First-principles data

Calculations on a neutral vacant germanium site (Vac<sub>Ge</sub>) in InAgGeO<sub>4</sub> [I-4, No. 82] (28-site supercell) with SOGGA11 yield a total spin magnetic moment of the cell of 2 μ_B and a max. atomic spin moment m<sub>s</sub> of 0.201 μ_B.
Calculations on phosphorus on the oxygen site (P<sub>O</sub>) (2-fold site) in orthorhombic vanadium pentoxide [Pmmn, No. 59] (5% P doping) with PBEsol+U yield a total spin magnetic moment of the cell of 3 μ_B and a max. atomic spin moment m<sub>s</sub> of 1.189 μ_B.
With vdW-DF-cx, we obtain for a neutral scandium-on-iridium antisite (Sc<sub>Ir</sub>) in B2 IrSc [Pm-3m, No. 221] (32-site supercell) a total spin magnetic moment of the cell of 0.052 μ_B and a max. atomic spin moment m<sub>s</sub> of 0.013 μ_B.
Calculations on a neutral vacant germanium site (Vac<sub>Ge</sub>) in Zn<sub>2</sub>GeO<sub>4</sub> (zinc germanate) [R-3, No. 148] (42-site supercell) with r2SCAN+D3(BJ) yield a total spin magnetic moment of the cell of 2 μ_B and a max. atomic spin moment m<sub>s</sub> of 0.720 μ_B.
With r2SCAN, we obtain for nickel on the silicon site (Ni<sub>Si</sub>) in Ba<sub>3</sub>SiO<sub>5</sub> (tribarium silicate) [I4/mcm, No. 140] (site fraction 1/4) a total spin magnetic moment of the cell of 4 μ_B and a max. atomic spin moment m<sub>s</sub> of 1.986 μ_B.
With PBEsol+SOC, we obtain for a neutral Co vacancy in CoCNO2H5Cl2 [C2/c] (48-atom cell) a total spin magnetic moment of the cell of 10.94 μ_B, a max. atomic spin moment m<sub>s</sub> of 2.719 μ_B and a largest orbital moment magnitude on any atom of 0.423 μ_B.
Calculations on a neutral vacant gallium site (Vac<sub>Ga</sub>) (3-fold site) in Al<sub>4</sub>Ga<sub>2</sub>N<sub>3</sub>P<sub>3</sub> [P3m1, No. 156] (48-site supercell) with r2SCAN (remark: doubtful: the moment doesn't fit the electron count, so bands are partly filled on this k-mesh) yield a total spin magnetic moment of the cell of 2 μ_B and a max. atomic spin moment m<sub>s</sub> of 0.528 μ_B.
Calculations on arsenic on the sulfur site (As<sub>S</sub>) (site 1 of 3) in CdCu<sub>2</sub>SiS<sub>4</sub> [Pmn2<sub>1</sub>, No. 31] (site fraction 1/16) with r2SCAN (remark: doubtful: the moment doesn't fit the electron count, so bands are partly filled on this k-mesh) yield a total spin magnetic moment of the cell of 0.885 μ_B and a max. atomic spin moment m<sub>s</sub> of 0.144 μ_B.
Calculations on a neutral vacant barium site (Vac<sub>Ba</sub>) in Zr<sub>3</sub>Ba<sub>2</sub>O<sub>8</sub> [C2/m, No. 12] (26-site supercell) with MS-B86bl yield a total spin magnetic moment of the cell of 2.001 μ_B and a max. atomic spin moment m<sub>s</sub> of 0.654 μ_B.
With r2SCAN, we obtain for chromium on the silver site (Cr<sub>Ag</sub>) in chalcopyrite silver gallium sulfide (site fraction 1/8) a total spin magnetic moment of the cell of 5.001 μ_B and a max. atomic spin moment m<sub>s</sub> of 4.175 μ_B.
With LDA, we obtain for neutral interstitial copper (Cu<sub>i</sub>) in VBaKF<sub>6</sub> [P3m1, No. 156] (27-site supercell) a total spin magnetic moment of the cell of 7 μ_B and a max. atomic spin moment m<sub>s</sub> of 1.754 μ_B.
Calculations on a neutral vacant zirconium site (Vac<sub>Zr</sub>) (8-fold site) in PbZr<sub>3</sub>O<sub>8</sub> [I-42m, No. 121] (24-site supercell) with r2SCAN yield a total spin magnetic moment of the cell of 4 μ_B and a max. atomic spin moment m<sub>s</sub> of 0.775 μ_B.
Calculations on manganese on the bismuth site (Mn<sub>Bi</sub>) in rhombohedral bismuth telluride (site fraction 1/14) with LDA yield a total spin magnetic moment of the cell of 4 μ_B and a max. atomic spin moment m<sub>s</sub> of 4.078 μ_B.
Calculations on iron on the silicon site (Fe<sub>Si</sub>) (site 2 of 2) in SiO<sub>2</sub> (silica) [Ibam, No. 72] (site fraction 1/12) with HLE17 yield a total spin magnetic moment of the cell of 3.99 μ_B and a max. atomic spin moment m<sub>s</sub> of 3.484 μ_B.
Calculations on a neutral vacant arsenic site (Vac<sub>As</sub>) (site 2 of 4) in AlGa<sub>5</sub>As<sub>4</sub>Sb<sub>2</sub> [Pmm2, No. 25] (24-site supercell) with r2SCAN+D4 (remark: doubtful) yield a total spin magnetic moment of the cell of 0.333 μ_B and a max. atomic spin moment m<sub>s</sub> of 0.042 μ_B.
With r2SCAN, we obtain for a neutral Li vacancy in Li4Ca3Si2N6 [C2/m] (30-atom cell) (remark: doubtful: the moment doesn't fit the electron count, so bands are partly filled on this k-mesh) a total spin magnetic moment of the cell of 0.666 μ_B and a max. atomic spin moment m<sub>s</sub> of 0.086 μ_B.